DFT results

HSE06 run on TaCoNiAl (F-43m) (remark: doubtful: a missing or small moment may come from starting with too little spin, or none) finished: formation energy from the elements = -0.28 eV/atom
RPA@r2SCAN run on Sc3AuO6 (P-1) (remark: doubtful: it includes the strain energy of another functional's geometry) finished: formation energy from the elements = -2.90 eV/atom
PET-OMat-S (machine-learned potential) run on TiW2AlC2 (P6_3/mmc) finished: formation energy from the elements = -0.41 eV/atom
LDA run on Cu2O (P42/mnm) (remark: doubtful: it includes the strain energy of another functional's geometry) finished: formation energy from the elements = -0.37 eV/atom; vs experimental value: Cu2O (Cu2O type, Pn-3m): formation enthalpy = -167 kJ/mol (298 K)